Task: estimate the DFT-LDA result for Mo substituting for Fe in AlFeCo2 [P4/mmm] (12.5% Mo).
Answer: density of states within about 0.4 eV of the Fermi energy 0.698 states/eV per atom, spin polarisation of the electronic states near the Fermi level -17.15 %, net spin magnetic moment per cell 34.91 Bohr magnetons and maximum spin magnetic moment on a single atom 2.662 Bohr magnetons

Q: What does DFT (PBE) give for the (0001) surface of GdH3O3 [P63/m] (9.1 Å film)?
A: The film thickness t from the outermost nuclear positions is 8.694 angstrom and the minimum interatomic distance is 0.971 angstrom.

Task: estimate the optB88-vdW result for hafnium zirconium tin sulfide (HfZrSn2S8) [Pm, no. 6].
Answer: direction-averaged hole mass mh (harmonic mean) 0.710 mₑ

Q: What does DFT (r2SCAN) give for Hf(Ge)^0 in scheelite HfGeO4 (24-atom cell)?
A: The calculated largest energy gap near the Fermi level is 4.830 eV and the calculated electronic gap between occupied and empty levels is 4.830 eV.

Q: What does DFT (PBE) give for InGaBAl3N6 [Cm, no. 8]?
A: The volume is 10.8 Å³/atom.

Q: What does DFT (PBEsol) give for strontium boride (SrB6) [Pm-3m, no. 221]?
A: The formation energy is -0.45 eV/atom.
When SrB6 (Pm-3m) is measured, the formation enthalpy is -0.312 eV/atom (298 K).

Task: estimate the optB88-vdW result for niobium tungsten sulfide (NbWS4) [P-6m2, no. 187].
Answer: density of states within about 0.4 eV of the Fermi energy 0.367 states/eV per atom

Q: What does r2SCAN+rVV10 give for W3MoSe4Te3S [Pm, no. 6]?
A: The calculated energy gap is 0.75 eV.